Calculated properties

monoclinic Ti2W5 (space group C2/m, No. 12) by EAM (force field) => arithmetic mean of the Voigt and Reuss shear moduli 117.9 GPa, VRH Young's modulus 301.4 GPa, Poisson's ratio νH in the Hill approximation 0.278, longitudinal acoustic velocity (polycrystalline average) 5.099 km/s, polycrystalline shear wave velocity 2.827 km/s, Debye temperature ΘD from the average sound velocity 369.6 K
hexagonal Ge2RuSn3Y3 (space group P-62m, No. 189) by PET-MAD-S 1.6 (machine-learned potential) => arithmetic mean of the Voigt and Reuss shear moduli 28.60 GPa, VRH Young's modulus 76.57 GPa, elastic stiffness constant C11 103.3 GPa, elastic stiffness constant C12 75.17 GPa, elastic stiffness constant C13 48.74 GPa, elastic stiffness constant C33 163.9 GPa
cubic Ir7Ti (space group Fm-3m, No. 225) by PET-OMat-S (machine-learned potential) => arithmetic mean of the Voigt and Reuss shear moduli 195.7 GPa, VRH Young's modulus 485.3 GPa, elastic stiffness constant C11 504.3 GPa, elastic stiffness constant C12 215.0 GPa, elastic stiffness constant C44 239.5 GPa, Poisson's ratio νH in the Hill approximation 0.240
monoclinic HgMg2S2Te (space group Cm, No. 8) by PET-MAD-S 1.6 (machine-learned potential) => arithmetic mean of the Voigt and Reuss shear moduli 15.66 GPa, VRH Young's modulus 42.40 GPa, Poisson's ratio νH in the Hill approximation 0.354, longitudinal acoustic velocity (polycrystalline average) 3.912 km/s, polycrystalline shear wave velocity 1.859 km/s, Debye temperature ΘD from the average sound velocity 207.7 K
orthorhombic BNi3Sr (space group Imma, No. 74) by MACE-MPA-0 (machine-learned potential) => arithmetic mean of the Voigt and Reuss shear moduli 43.99 GPa, VRH Young's modulus 114.1 GPa, Poisson's ratio νH in the Hill approximation 0.297, longitudinal acoustic velocity (polycrystalline average) 5.031 km/s, polycrystalline shear wave velocity 2.704 km/s, Debye temperature ΘD from the average sound velocity 363.2 K
monoclinic Al2InN4Y (space group C2/m, No. 12) by DFT-r2SCAN => arithmetic mean of the Voigt and Reuss shear moduli 122.5 GPa, VRH Young's modulus 307.2 GPa, Poisson's ratio νH in the Hill approximation 0.254, longitudinal acoustic velocity (polycrystalline average) 7.889 km/s, polycrystalline shear wave velocity 4.530 km/s
ScVCu4Ga2 (space group P4/mmm) by MACE-MPA-0 (machine-learned potential) (remark: not the ground state) => arithmetic mean of the Voigt and Reuss shear moduli 35.06 GPa, VRH Young's modulus 94.55 GPa, elastic stiffness constant C11 167.0 GPa, elastic stiffness constant C12 44.38 GPa, elastic stiffness constant C13 98.96 GPa, elastic stiffness constant C33 118.7 GPa
FePtAs6 (space group C2/m) by PET-OMat-S (machine-learned potential) => arithmetic mean of the Voigt and Reuss shear moduli 75.65 GPa, VRH Young's modulus 186.3 GPa, Poisson's ratio νH in the Hill approximation 0.232, longitudinal acoustic velocity (polycrystalline average) 5.322 km/s, polycrystalline shear wave velocity 3.146 km/s, Debye temperature ΘD from the average sound velocity 388.7 K
trigonal Hg3Mg2S6Zn (space group P3m1, No. 156), on the lattice of Cd2Hg3ZnS6 by DFT-PBEsol => arithmetic mean of the Voigt and Reuss shear moduli 18.75 GPa, VRH Young's modulus 50.25 GPa, elastic stiffness constant C11 77.40 GPa, elastic stiffness constant C12 42.02 GPa, elastic stiffness constant C13 34.83 GPa
monoclinic Co2FePt5 (space group Cm, No. 8) by PET-OMat-S (machine-learned potential) => arithmetic mean of the Voigt and Reuss shear moduli 89.79 GPa, VRH Young's modulus 226.3 GPa, maximum zone-centre vibrational frequency of the computational cell 230.7 cm^-1, energy relative to the Cmmm ordering -3.521 meV/atom, Poisson's ratio νH in the Hill approximation 0.260, longitudinal acoustic velocity (polycrystalline average) 4.062 km/s
Zr8Fe2InGa5 (space group I4/mmm) by PET-OMat-S (machine-learned potential) (remark: doubtful: it relaxed to a cell whose proportions differ from the given one's by over 8%) => arithmetic mean of the Voigt and Reuss shear moduli 30.93 GPa, VRH Young's modulus 84.25 GPa, elastic stiffness constant C11 135.6 GPa, elastic stiffness constant C12 69.92 GPa, elastic stiffness constant C13 92.79 GPa, elastic stiffness constant C33 141.8 GPa
tetragonal CoNbRu3Ti3 (space group P4mm, No. 99) by MACE-MPA-0 (machine-learned potential) => arithmetic mean of the Voigt and Reuss shear moduli 68.48 GPa, VRH Young's modulus 185.5 GPa, elastic stiffness constant C11 350.2 GPa, elastic stiffness constant C12 127.8 GPa, elastic stiffness constant C13 168.5 GPa, elastic stiffness constant C33 282.1 GPa
Nb4VC3 (space group P63/mmc) by MACE-MPA-0 (machine-learned potential) => arithmetic mean of the Voigt and Reuss shear moduli 71.07 GPa, VRH Young's modulus 194.9 GPa, elastic stiffness constant C11 373.1 GPa, elastic stiffness constant C12 238.2 GPa, elastic stiffness constant C13 173.8 GPa, elastic stiffness constant C33 362.9 GPa
tetragonal Co5CuPt (space group I4mm, No. 107) by PET-OMat-S (machine-learned potential) => arithmetic mean of the Voigt and Reuss shear moduli 89.83 GPa, VRH Young's modulus 230.8 GPa, elastic stiffness constant C11 321.0 GPa, elastic stiffness constant C12 79.03 GPa, elastic stiffness constant C13 149.0 GPa, elastic stiffness constant C33 214.9 GPa
Cd2NiC10N4O8H14Cl4 (space group P-1) by DFT-HSE06 => arithmetic mean of the Voigt and Reuss shear moduli 8.12 GPa, VRH Young's modulus 21.06 GPa, largest local magnetic moment (spin contribution) 1.751 μB, Poisson's ratio νH in the Hill approximation 0.297, longitudinal acoustic velocity (polycrystalline average) 3.536 km/s, polycrystalline shear wave velocity 1.901 km/s
cubic In3MnSr (space group Pm-3m, No. 221) by SevenNet-l3i5 (machine-learned potential) => arithmetic mean of the Voigt and Reuss shear moduli 7.10 GPa, VRH Young's modulus 19.47 GPa, maximum zone-centre vibrational frequency of the computational cell 173.8 cm^-1, Poisson's ratio νH in the Hill approximation 0.372, longitudinal acoustic velocity (polycrystalline average) 2.434 km/s, polycrystalline shear wave velocity 1.098 km/s
monoclinic C3Mo4Ta2 (space group Cm, No. 8) by PET-OMat-S (machine-learned potential) => arithmetic mean of the Voigt and Reuss shear moduli 122.7 GPa, VRH Young's modulus 316.1 GPa, total energy with respect to the C2/m configuration with 50% unlike-atom pairs 0.603 meV/atom, Poisson's ratio νH in the Hill approximation 0.288, longitudinal acoustic velocity (polycrystalline average) 6.106 km/s, polycrystalline shear wave velocity 3.332 km/s
rhombohedral CdPb3Te4 (space group R-3m, No. 166) by DFT-PBEsol => arithmetic mean of the Voigt and Reuss shear moduli 19.24 GPa, VRH Young's modulus 50.86 GPa, elastic stiffness constant C11 71.77 GPa, elastic stiffness constant C12 33.62 GPa, elastic stiffness constant C13 37.96 GPa
orthorhombic ordered Hf0.5Zr0.25Ti0.25N (space group Pmmm, No. 47) by PET-OMat-S (machine-learned potential) => arithmetic mean of the Voigt and Reuss shear moduli 137.8 GPa, VRH Young's modulus 349.4 GPa, Poisson's ratio νH in the Hill approximation 0.268, longitudinal acoustic velocity (polycrystalline average) 6.549 km/s, polycrystalline shear wave velocity 3.690 km/s, Debye temperature ΘD from the average sound velocity 544.3 K
tetragonal AgHfZn6 (space group P4/mmm, No. 123) by PET-MAD-S 1.6 (machine-learned potential) => arithmetic mean of the Voigt and Reuss shear moduli 37.94 GPa, VRH Young's modulus 100.5 GPa, elastic stiffness constant C11 150.4 GPa, elastic stiffness constant C12 56.80 GPa, elastic stiffness constant C13 83.10 GPa, elastic stiffness constant C33 113.8 GPa
trigonal CuF6Ru (space group P-31c, No. 163) by DFT-PBEsol => arithmetic mean of the Voigt and Reuss shear moduli 20.13 GPa, VRH Young's modulus 51.26 GPa, elastic stiffness constant C11 58.85 GPa, elastic stiffness constant C12 17.54 GPa, elastic stiffness constant C13 27.58 GPa, elastic stiffness constant C33 85.81 GPa
rhombohedral Ba3O9W2 (space group R-3m, No. 166) by PET-OMat-S (machine-learned potential) => arithmetic mean of the Voigt and Reuss shear moduli 54.97 GPa, VRH Young's modulus 138.1 GPa, elastic stiffness constant C11 199.5 GPa, elastic stiffness constant C12 62.31 GPa, elastic stiffness constant C13 50.32 GPa, elastic stiffness constant C33 139.7 GPa
orthorhombic Co4Ni3Ru (space group Pmm2, No. 25) by SevenNet-0 (machine-learned potential) => arithmetic mean of the Voigt and Reuss shear moduli 64.87 GPa, VRH Young's modulus 178.2 GPa, Poisson's ratio νH in the Hill approximation 0.374, longitudinal acoustic velocity (polycrystalline average) 5.823 km/s, polycrystalline shear wave velocity 2.614 km/s, Debye temperature ΘD from the average sound velocity 392.2 K
orthorhombic BCo (space group Pnma, No. 62) by PET-OMat-S (machine-learned potential) => arithmetic mean of the Voigt and Reuss shear moduli 151.7 GPa, VRH Young's modulus 388.4 GPa, Poisson's ratio νH in the Hill approximation 0.280, longitudinal acoustic velocity (polycrystalline average) 8.161 km/s, polycrystalline shear wave velocity 4.511 km/s, Debye temperature ΘD from the average sound velocity 755.7 K; vs expt.: Debye temperature = 696 K (calorimetric, low-temperature specific heat)